1. LiLuTe2 [P-3m1]: r²SCAN+D3(BJ)-ATM calculated direct band gap 2.299 eV
2. Ag2 Na2 Se4 Th1 (001) [C2/m], 13.9 Å slab: HISS calculated direct band gap 2.419 eV
3. Au1 Cs1 Se2 Te1 [C2/c]: HSE06 calculated direct band gap 2.177 eV
4. As1 Ba1 F1 (010) [C2/m], 8.9 Å slab: vdW-DF3-opt1 calculated direct band gap 0.300 eV
5. SrAgBiSe3 [P21/m], (010) surface, 10.4 Å film: PBEsol calculated direct band gap 1.426 eV
6. Cs2 I6 Th1, (111)-cut slab, slab thickness of about 14 Å, surface indexed in the ordered cell: HSE12 calculated direct band gap 4.299 eV
7. Be2 Ca1 P2 (11-20) [P-3m1], 9.3 Å slab: WC calculated direct band gap 1.635 eV
8. high-pressure orthorhombic iron tetraphosphide: HISS calculated direct band gap 2.483 eV; vs experimental value: FeP4 (monoclinic, P21/c): band gap = 0.32 eV (300 K, thermal gap, twice the resistivity activation energy, resistivity vs temperature)
9. Ac1 Na1 Te2 (11-20) [R-3m], 7.1 Å slab: HSE06 calculated direct band gap 1.800 eV
10. NaCd2InS4 [I-42m], (100) surface, 15.1 Å film: HSE06 calculated direct band gap 2.232 eV
11. Cl6 Cs1 V1 [C2/m]: HSE06 calculated direct band gap 2.068 eV
12. Mg1 S2 Zn1 (100) [Pnma], 9.4 Å slab: mBEEF calculated direct band gap 2.909 eV